Calculated properties

Crystal, Space group, Case, Theory, Remark, Result
SnHgPb₂S₄, #166, -, HSE06, -, computed band-gap energy 0.73 eV
Mg3Y4Ag, P4/mmm, "-1.5% biaxial strain in the (110) plane, other dimensions held", HSE06, -, computed band-gap energy 0.00 eV
Mg₅CdS₅Se, #156, -, PET-OMAD-S (machine-learned potential), -, C44 13.89 GPa; ν (Hill average) 0.372; longitudinal sound velocity vl (polycrystalline) 5.156 km s⁻¹; transverse wave speed cT in a polycrystalline solid 2.325 km s⁻¹; Debye temperature ΘD from the average sound velocity 272.6 K
ordered Zr₃Ge₀.₅Si₀.₅, #187, -, PET-OMAD-S (machine-learned potential), -, volume per atom 19.5 A^3/atom
HgCaSr₄, #123, -, r2SCAN+D3(BJ), -, density of electronic states g(E) within roughly 0.2 eV on either side of the Fermi level 1.145 states/eV per atom
L12 SnPd₃, -, "biaxial ε∥ = -3%, (001) plane", r²SCAN, -, strain energy 21.68 meV/atom; average in-plane stress (σxx + σyy)/2 (tensile > 0) -7.798 GPa
FeNi6Ge, P4/mmm, +1.6% uniaxial strain along [001], PBEsol, -, strain energy 1.415 meV/atom; axial stress under uniaxial loading (tensile positive) 2.742 GPa
Al₅GaP₅N, #156, -, revM06, -, computed band-gap energy 2.79 eV
γ-titanium aluminide, -, +1.5% [110]/[001] shear strain, BLYP, -, density of electronic states g(E) within roughly 0.2 eV on either side of the Fermi level 0.926 states/eV per atom; ⟨vF⟩ 3.594 10⁵ m/s; strain energy 1.120 meV/atom; shearing stress (τ) 1.417 GPa
Cr₂Ti₂HfN₅, #160, "ordering with R3m symmetry, 20% of pairs unlike", MACE-MPA-0 (machine-learned potential), -, volume per atom 9.7 A^3/atom
Au4CuBi4, I-42m, at 4 GPa, PBEsol, -, volume per atom 22.6 A^3/atom
Ga₆AuCa, #123, "biaxial ε∥ = -1.5%, (001) plane", r²SCAN, -, εzz (z normal to the (001) plane) 2.514 %
Pd₄CrTi, #12, -, PBEsol, not the ground state; without LO-TO splitting, top zone-centre optical mode 242 cm⁻¹
V₃ZrS₅Te₃, #156, -, r2SCAN+D3(BJ), -, density of electronic states g(E) within roughly 0.4 eV on either side of the Fermi level 0.408 states/eV per atom; spin polarisation near the Fermi level 26.08 %; highest spin moment of any atom 1.258 Bohr magnetons
Mg5Se4Te, I4/m, -, PET-OMAD-S+D3(BJ) (machine-learned potential), -, ΔEf -1.19 eV atom⁻¹
MgHgBeS₃, #44, -, MGGAC, -, conduction-band effective mass 0.29 m0